Simulation summary

C2 N2 Nb3 V1 (No. 123)
functional: r²SCAN+SOC
heat of formation: -0.87 eV per atom

Zr4N3 (Cmmm)
functional: PET-OMAD-S (machine-learned potential)
heat of formation: -1.77 eV per atom

In2 O1 Ti6 (No. 225)
functional: r²SCAN
heat of formation: -0.83 eV per atom

CaRuIrAs2 (I-4m2)
functional: HSE06
heat of formation: -0.76 eV per atom

K2 Li2 S1 Se1 (No. 99)
functional: PET-MAD-S 1.6 (machine-learned potential)
heat of formation: -1.44 eV per atom

Mg1 Na2 S4 Si1 (No. 121)
functional: RPA@r²SCAN
heat of formation: -1.40 eV per atom

HfTi3C2N2 (P4/mmm)
functional: PBEsol
heat of formation: -1.41 eV per atom

Au1 Pt1 Y2 (No. 123)
functional: r²SCAN
heat of formation: -1.11 eV per atom

Ba1 Be1 Si1 (No. 62)
functional: r²SCAN
heat of formation: -0.28 eV per atom

Ba1 Ge3 Sn1 Sr3 (No. 25)
functional: r²SCAN+SOC
heat of formation: -0.72 eV per atom

Rh3 Ta1 Zn2 (No. 123)
functional: PBEsol
heat of formation: -0.50 eV per atom

Be4 Hg1 Se4 Te1 (No. 44)
functional: HSE06
heat of formation: -0.67 eV per atom

Al2 Co3 Mo3 (No. 155)
functional: PET-OMat-S (machine-learned potential)
heat of formation: -0.05 eV per atom

dititanium carbide (No. 162)
functional: rSCAN
heat of formation: -0.71 eV per atom

C2 Lu3 (No. 164)
functional: HSE06
heat of formation: -0.44 eV per atom

Ag1 Cu2 Zn1 (No. 99)
functional: r²SCAN+SOC
heat of formation: 0.01 eV per atom

Ge1 O4 Ti1 (No. 20)
functional: r²SCAN
remark: doubtful: it includes the strain energy of another functional's geometry
heat of formation: -2.43 eV per atom

Rh1 W3 (No. 221)
functional: r²SCAN
heat of formation: 0.18 eV per atom

Cu2 Se1 Sn1 Te3 Zn1 (No. 8)
functional: HSE06
heat of formation: -0.39 eV per atom

Al1 As3 B3 Sb1 (No. 6)
functional: r²SCAN
heat of formation: 0.01 eV per atom

Al1 As4 N1 Sb4 (No. 82)
functional: AM05
heat of formation: 0.22 eV per atom

Ti2PdB2 (Cmmm)
functional: r²SCAN
heat of formation: -0.87 eV per atom

ordered BeS₀.₂Te₀.₈ (No. 160)
functional: MACE-MPA-0 (machine-learned potential)
heat of formation: -0.44 eV per atom

SrAuCuSi2 (I-4m2)
functional: TM
heat of formation: -0.44 eV per atom